Simulation summary

At the r2SCAN+rVV10 level, tungsten on the antimony site in Sb<sub>2</sub>Se<sub>2</sub>Te (space group R-3m) (substituted fraction x = 1/14) shows a net spin magnetic moment per cell of 3 μ_B and a largest on-site spin moment of 1.821 μ_B.
According to PBEsol, nickel on the copper site in CuBC<sub>4</sub>N<sub>4</sub> (space group P-43m) (substituted fraction x = 1/4) has a net spin magnetic moment per cell of 1 μ_B and a largest on-site spin moment of 0.899 μ_B.
According to r2SCAN, a neutral Cu interstitial in Cs3CoCl5 (space group I4/mcm) (36-atom cell) has a net spin magnetic moment per cell of 11 μ_B and a largest on-site spin moment of 2.537 μ_B.
At the r2SCAN+D3(BJ) level, nitrogen on the oxygen site in ZrLaSbO<sub>6</sub> (space group P312) (5.56% N doping) shows a net spin magnetic moment per cell of 1 μ_B and a largest on-site spin moment of 0.719 μ_B.
According to r2SCAN, neutral hydrogen in an interstitial position in GaBaNaF<sub>6</sub> (space group P312) (27-atom supercell) has a net spin magnetic moment per cell of 1 μ_B.
According to r2SCAN, the neutral chlorine self-interstitial in AgFr<sub>2</sub>SbCl<sub>6</sub> (space group Fm-3m) (30-atom supercell) has a net spin magnetic moment per cell of 1 μ_B and a largest on-site spin moment of 0.544 μ_B.
At the PBEsol level, tantalum on the germanium site in Ge<sub>2</sub>N<sub>2</sub>O (space group Cm) (substituted fraction x = 1/12) (remark: doubtful: it relaxed to a cell whose proportions differ from the given one's by over 8%) shows a net spin magnetic moment per cell of 0.924 μ_B and a largest on-site spin moment of 0.253 μ_B.
According to PBEsol, cadmium on the germanium site in Mg<sub>2</sub>GeO<sub>4</sub> (space group Fd-3m) (substituted fraction x = 1/8) has a net spin magnetic moment per cell of 2 μ_B and a largest on-site spin moment of 0.278 μ_B.
At the HSE06 level, zinc on the aluminum site (site 4 of 4) in Al<sub>2</sub>InP<sub>3</sub> (space group P3m1) (substituted fraction x = 1/16) (remark: doubtful) shows a net spin magnetic moment per cell of 0.000 μ_B and a largest on-site spin moment of 0.000 μ_B.
According to LDA, antimony on the tellurium site in Ga<sub>2</sub>S<sub>2</sub>Te (space group I4<sub>1</sub>md) (substituted fraction x = 1/8) has a net spin magnetic moment per cell of 1 μ_B and a largest on-site spin moment of 0.839 μ_B.
According to PBEsol+U, lead on the aluminum site in VAlO<sub>4</sub> (space group F-43m) (substituted fraction x = 1/8) has a net spin magnetic moment per cell of 1 μ_B and a largest on-site spin moment of 0.226 μ_B.
According to HSE06, Sb substituting for Se (site 2 of 2) in Hg4S3Se (space group P3m1) (1 in 6) (remark: doubtful) has a net spin magnetic moment per cell of 0.000 μ_B and a largest on-site spin moment of 0.000 μ_B.